Simulation summary

[RPBE] BaMgBiCl (P4/nmm): formation energy = -1.20 eV/atom
[r2SCAN+rVV10] Bi2Te3 (R-3m) (remark: doubtful: it includes the strain energy of another functional's geometry): formation energy = -0.26 eV/atom; vs experiment: formation enthalpy = -78.24 kJ/mol (298 K)
[DFT-PBE] In2Ga2AsBi3 (R3m): formation energy = -0.03 eV/atom
[DFT-PBEsol] NaMo3O9 (P6/mmm): formation energy = -2.13 eV/atom